{"compound": "Sc3Co2PdAg3Zn3", "space_group": "Imm2", "method": "HSE06", "remark": "doubtful", "ΔH_mix relative to ScPdAgZn (F-43m) and ScCoAgZn (F-43m) [meV per atom]": -0.176}